DFT results

C₁₀H₆S₂ (P1̄, triclinic), P = 1 GPa / rVV10 (remark: doubtful) / hole conductivity effective mass (directional harmonic mean): 2.703 m_0
C₂H₃As (Cmc2₁, orthorhombic) / r²SCAN+rVV10 / hole conductivity effective mass (directional harmonic mean): 1.601 m_0
AlGaSSe2 (P43) / SG4 / hole conductivity effective mass (directional harmonic mean): 0.442 m_0 / E − E(Pmm2 ordering): 2.030 meV/atom
CrO₈SiY₂ (I4̄, tetragonal), lattice fixed to that of Y₂SiMoO₈ / MGGAC (remark: doubtful) / hole conductivity effective mass (directional harmonic mean): 4.522 m_0
KLiO₄Zn₃ (Cm, monoclinic) / DFT (PBEsol) / hole conductivity effective mass (directional harmonic mean): 1.002 m_0
CaCO3 (Pmmn), on the lattice of SrCO3 / r²SCAN+rVV10 / hole conductivity effective mass (directional harmonic mean): 1.916 m_0
F₇K₃Mg₂ (I4/mmm, tetragonal), -2% (001) biaxial strain / DFT (PBEsol) / hole conductivity effective mass (directional harmonic mean): 3.322 m_0 / energy relative to the unstrained structure: 5.472 meV/atom / mean in-plane stress σ∥ (positive = tensile): -2.880 GPa
SrPbSn2O6 (I-42m) / DFT-LDA / hole conductivity effective mass (directional harmonic mean): 1.422 m_0
LaN₂O₂SiY (P3m1, trigonal) / DFT (PBEsol) / hole conductivity effective mass (directional harmonic mean): 1.744 m_0
HfO3 (Cmcm), -1% biaxial strain in the (010) plane / rev-vdW-DF2 (remark: doubtful) / hole conductivity effective mass (directional harmonic mean): 3.413 m_0
HfLi₄Na₄O₈Zr (P1̄, triclinic) / DFT (PBEsol) (remark: doubtful) / hole conductivity effective mass (directional harmonic mean): 1.374 m_0
2H-BaNiO₃ (P6₃/mmc, hexagonal), +2% (112̄0) biaxial strain / SCAN / hole conductivity effective mass (directional harmonic mean): 2.020 m_0
F₆ScTl (R3̄, rhombohedral) / WC (remark: doubtful) / hole conductivity effective mass (directional harmonic mean): 5.232 m_0
KBiF6 (R-3) / HISS (remark: doubtful) / hole conductivity effective mass (directional harmonic mean): 5.974 m_0
Sr4PBiS (I4mm), at 2 GPa / PBEsol+D3(BJ) / hole conductivity effective mass (directional harmonic mean): 0.420 m_0
InSiTe₃, 2D sheet, both in-plane lattice constants changed by +1.5% / DFT-LDA / hole conductivity effective mass (directional harmonic mean): 0.303 m_0 / energy relative to the unstrained structure: 3.778 meV/atom / average in-plane stress (tensile positive): 1.047 N/m
GaInMgS₄ (R3m, rhombohedral) / DFT (PBEsol) / hole conductivity effective mass (directional harmonic mean): 1.093 m_0 / Voigt–Reuss–Hill shear modulus: 15.32 GPa / Young's modulus E in the Hill approximation: 42.90 GPa / elastic constant C11: 89.86 GPa / elastic constant C12: 64.21 GPa
C₄H₆N₂O₄ (P1̄, triclinic), P = 2 GPa / r²SCAN+D3(BJ)-ATM (remark: doubtful) / hole conductivity effective mass (directional harmonic mean): 3.094 m_0
SrRuTeO6 (P312) / r2SCAN meta-GGA / hole conductivity effective mass (directional harmonic mean): 1.837 m_0 / Voigt–Reuss–Hill shear modulus: 46.02 GPa / Young's modulus E in the Hill approximation: 120.4 GPa / elastic constant C11: 231.2 GPa / elastic constant C12: 122.5 GPa / elastic constant C13: 56.70 GPa
Al₂CdMg₂S₆ (C2/m, monoclinic) / DFT (PBEsol) / hole conductivity effective mass (directional harmonic mean): 0.640 m_0
GeLi₈O₈Sn (Amm2, orthorhombic), +3% shear, axes [010] and [001] / mBJ / hole conductivity effective mass (directional harmonic mean): 1.978 m_0
As₃Be₂GePSn (P1, triclinic), P = 1.5 GPa / r2SCAN meta-GGA / hole conductivity effective mass (directional harmonic mean): 0.218 m_0
FHOSr (P6₃mc, hexagonal), +1.5% shear, axes [11̄00] and [112̄0] / WC (remark: doubtful) / hole conductivity effective mass (directional harmonic mean): 4.881 m_0
C2H10BN (P21/c) / DFT-LDA (remark: doubtful) / hole conductivity effective mass (directional harmonic mean): 2.493 m_0
In₈P₇Sb (P4̄m2, tetragonal) / TASK / hole conductivity effective mass (directional harmonic mean): 0.201 m_0
FeLa₂LiO₆ (R3̄, rhombohedral), uniaxially strained by +1.5% along [0001], zero transverse strain / r2SCAN meta-GGA (remark: not the ground state; doubtful) / hole conductivity effective mass (directional harmonic mean): 2.830 m_0
PbSe (Cmcm, orthorhombic) / rev-vdW-DF2 (remark: doubtful) / hole conductivity effective mass (directional harmonic mean): 0.170 m_0 [expt.: PbSe (halite, Fm-3m): hole mass 0.34 m_e]
C₁₀H₂F₄O₂S (P1̄, triclinic) / PBEsol+D3(BJ) (remark: doubtful) / hole conductivity effective mass (directional harmonic mean): 4.667 m_0
Fr₄HgP₂ (R3̄m, rhombohedral) / r2SCAN meta-GGA / hole conductivity effective mass (directional harmonic mean): 1.003 m_0 / Voigt–Reuss–Hill shear modulus: 5.95 GPa / Young's modulus E in the Hill approximation: 15.59 GPa / elastic constant C11: 22.79 GPa / elastic constant C12: 10.15 GPa
BiGe₂ScTe₅ (P3m1, trigonal), (0001) biaxial strain, ε∥ = -3%, ε⊥ = 0 / rev-vdW-DF2 / hole conductivity effective mass (directional harmonic mean): 0.125 m_0 / energy relative to the unstrained structure: 18.23 meV/atom / mean in-plane stress σ∥ (positive = tensile): -3.439 GPa
beta-OPb, P = 4 GPa / r²SCAN+rVV10 (remark: doubtful) / hole conductivity effective mass (directional harmonic mean): 1.705 m_0
Hg₃S₅SeZn₃ (P1, triclinic) / WC / hole conductivity effective mass (directional harmonic mean): 0.222 m_0